DFT results

Formula; Symmetry; Theory; Result
Ba3 In2 Mg7; P2/m; r2SCAN; "interband part of Im ε(ω) at a photon energy of 0.5 eV 54; interband part of Im ε(ω) at a photon energy of 0.75 eV 42; interband part of Im ε(ω) at a photon energy of 1 eV 31; interband part of Im ε(ω) at a photon energy of 1.25 eV 24; interband part of Im ε(ω) at a photon energy of 1.5 eV 19; interband part of Im ε(ω) at a photon energy of 2 eV 15"
Ge6 Mo2 Ti1; C222; r2SCAN; "volume-specific absorption cross-section σ_abs/V of a small sphere in H₂O (400–700 nm) 8.1 μm²/μm³; volume-specific absorption cross-section σ_abs/V of a small sphere in H₂O (700–1350 nm) 2.5 μm²/μm³"
Ca5 Mg2 Ni2; Cmce; r2SCAN; "bare conduction-electron plasma energy E_p 2.80 eV; lowest unscreened intraband plasma energy over electric-field directions 2.32 eV; energy of the lowest-lying plasmon 9.67 eV; −Re(ε)/Im(ε) at a wavelength of 633 nm 0.75; α_s (opaque sample) 33 %; luminous transmittance of a 10 nm thick film 42 %"
La1 O14 P5; P1; r2SCAN; "m_e* (DOS) 45 mₑ; N_C (300 K) 7.6e+21 cm^-3; energy difference between the first and second conduction bands 0.00 eV; effective mass (holes) 33 mₑ; hole density-of-states effective mass 15 mₑ; valence-band effective DOS at room temperature 1.5e+21 cm^-3"